Calculations on polar o-Hf0.5Zr0.5O2 with 6.25% of the cations replaced by Sn ((111) film, εxx = εyy = +2%, single SQS cell (Hf15Zr15Sn2O64)) with r2SCAN (remark: not checked against measurements) yield a mean static k value at fixed strain of 26.2, an out-of-plane static dielectric constant at fixed strain of 24.5, an average high-frequency dielectric constant ε∞ of 4.82, a clamped static relative permittivity along a (long axis) of 20.3, a strain-clamped static dielectric constant εbb of 28.5 and a static dielectric constant along the polar c axis at fixed strain of 29.8.
With r2SCAN+rVV10 with PBEsol's Born charges and ε∞, we obtain for SrZrO3 (perovskite, 8 f.u. cell, 2 Sn in place of Zr) (one quasi-random atomic arrangement, lattice vectors frozen at their stress-free values, symmetry P21/m, pseudo-cubic axes a, b, c from shortest to longest, one domain at 0 K) (remark: this method missed its lab check) a mean zero-frequency dielectric permittivity ε(0) of 27.8, an a-axis static dielectric constant of 30.1, a static permittivity in the b direction of 26.5 and a static permittivity εc of 26.6.
Calculations on Gd-substituted polar orthorhombic ZrO2 with Gd on 12.5% of cation sites and 3.12% of the O sites vacant to compensate it ((001) film, εxx = εyy = +2%, single SQS cell (Zr28Gd4O62)) with r2SCAN (remark: not checked against measurements; a more distorted form of the stress-free polar phase is lower) yield a mean static k value at fixed strain of 28.9, an out-of-plane static dielectric constant at fixed strain of 32.9, an average high-frequency dielectric constant ε∞ of 4.84, a clamped static relative permittivity along a (long axis) of 23.0, a strain-clamped static dielectric constant εbb of 30.9 and a static dielectric constant along the polar c axis at fixed strain of 32.9.
With r2SCAN, we obtain for polar o-Hf0.5Zr0.5O2 with 12.5% of the cations replaced by Ti ((111) film, εxx = εyy = +2%, single SQS cell (Hf14Zr14Ti4O64)) (remark: not checked against measurements) a mean static k value at fixed strain of 35.2, an out-of-plane static dielectric constant at fixed strain of 38.0, an average high-frequency dielectric constant ε∞ of 5.01, a clamped static relative permittivity along a (long axis) of 22.9, a strain-clamped static dielectric constant εbb of 37.9 and a static dielectric constant along the polar c axis at fixed strain of 44.8.
With r2SCAN+rVV10, we obtain for tetragonal (P42/nmc) Hf0.5Zr0.5O2 with Al on 12.5% of the cation sites and Mo on 6.25% of the cation sites (stress-free, one quasi-random Hf13Zr13Al4Mo2O64 cell) (remark: this method missed its lab check; the tetragonal cell is distorted, and is tetragonal only on average) a mean static k value at fixed strain of 29.3, an ε_min^S (static, smallest principal value) of 18.5, an intermediate principal clamped static permittivity ε^S of 31.0 and a largest principal static relative permittivity ε^S of 38.4.
Calculations on HfO2:C in the monoclinic P21/c phase, C on 1.56% of the anion sublattice, compensating V_O on 1.56% of sites (Hf32CO62 cell at its equilibrium lattice parameters) with PBEsol yield a mean static k value at fixed strain of 18.2, an ε_min^S (static, smallest principal value) of 15.5, an intermediate principal clamped static permittivity ε^S of 19.0 and a largest principal static relative permittivity ε^S of 20.3.
With r2SCAN+rVV10 with PBEsol's Born charges and ε∞, we obtain for BaZrO3 (perovskite, 8 f.u. cell, 1 C in place of Zr) (fully relaxed, space group R3m, pseudocubic a ≤ b ≤ c, single-domain response at constant strain, 0 K) (remark: this method missed its lab check; a very soft mode makes the permittivity uncertain along one axis; the cell is polar, so this may be a frozen ferroelectric's response; its symmetry isn't settled) a mean zero-frequency dielectric permittivity ε(0) of 57.1, an a-axis static dielectric constant of 57.1, a static permittivity in the b direction of 57.1 and a static permittivity εc of 57.1.
With LDA, we obtain for the 16-formula-unit anatase TiO2 supercell with 1 C substituted for Ti (stress-free, space group P1, the ideal anatase cell's axes a ≤ b, single domain at 0 K and fixed strain) (remark: the same calculation in r2SCAN+rVV10 missed its lab check; the cell is polar, so this may be a frozen ferroelectric's response) a mean zero-frequency dielectric permittivity ε(0) of 37.9, an a-axis static dielectric constant of 43.8, a static permittivity in the b direction of 45.8 and a static permittivity εc of 24.2.
With PBEsol, we obtain for ZrO2:(Ge,Ce) in the polar Pca2₁ phase, on 6.25% and 6.25% of cation sites respectively (cell and ions relaxed to zero stress, single Zr28Ge2Ce2O64 SQS cell) (remark: linear only in small fields) a mean static k value at fixed strain of 31.6, a clamped static relative permittivity along a (long axis) of 23.3, a strain-clamped static dielectric constant εbb of 32.9 and a static dielectric constant along the polar c axis at fixed strain of 38.6.
Calculations on magnesium-doped tetragonal Hf0.5Zr0.5O2 (P42/nmc), 3.12% of cation sites, with O vacancies on 1.56% (compensating) plus 1.56% (uncompensated) of O sites (cell and ions relaxed to zero stress, single Zr16Hf15MgO62 SQS cell) with LDA (remark: the same calculation in r2SCAN+rVV10 missed its lab check; the cell is held, and may deform if free; linear only in small fields; functionals disagree widely) yield a mean static k value at fixed strain of 47.0, an ε_min^S (static, smallest principal value) of 20.5, an intermediate principal clamped static permittivity ε^S of 57.3 and a largest principal static relative permittivity ε^S of 63.1.
With r2SCAN+rVV10, we obtain for tetragonal (P42/nmc) HfO2 with La on 12.5% of the cation sites and Mo on 6.25% of the cation sites (stress-free, one quasi-random Hf26La4Mo2O64 cell) (remark: this method missed its lab check; the tetragonal cell is distorted, and is tetragonal only on average) a mean static k value at fixed strain of 33.1, an ε_min^S (static, smallest principal value) of 22.4, an intermediate principal clamped static permittivity ε^S of 33.3 and a largest principal static relative permittivity ε^S of 43.7.
With r2SCAN, we obtain for tetragonal (P42/nmc) ZrO2 doped with 6.25 at.% Sn (cation basis) (Zr30Sn2O64 SQS supercell, one configuration, matched to the polar phase's (111) plane at -2% biaxial strain, own lowest-energy orientation) (remark: the same calculation in r2SCAN+rVV10 missed its lab check; the tetragonal cell is distorted, and is tetragonal only on average; functionals disagree widely) a mean static k value at fixed strain of 48.8, a strain-clamped static relative permittivity normal to the film, c axis at about 55° to the normal of 72.5, an ε_min^S (static, smallest principal value) of 16.4, an intermediate principal clamped static permittivity ε^S of 39.1 and a largest principal static relative permittivity ε^S of 91.0.